First-principles data

ZrTaC$_{2}$ (P3m1), neutral C vacancy (site 3 of 6), cell size N$_{atoms}$ = 36 / r²SCAN+SOC / density of states within about 0.4 eV of the Fermi energy 0.228 states/eV per atom
Pt$_{6}$Zn$_{8}$Al (R$\bar{3}$) / r²SCAN+SOC / density of states within about 0.4 eV of the Fermi energy 0.372 states/eV per atom
LaPrSc2Pt4Ge4 (C2/m) / SOGGA11 / density of states within about 0.4 eV of the Fermi energy 0.755 states/eV per atom / spin polarization near the Fermi level 46.30 % / maximum site-projected spin moment 1.915 μ_B
TiTaCo$_{2}$Al$_{4}$ (Pmm2), neutral Co-on-Ta antisite defect, cell size N$_{atoms}$ = 32 / r²SCAN+rVV10 / density of states within about 0.4 eV of the Fermi energy 0.510 states/eV per atom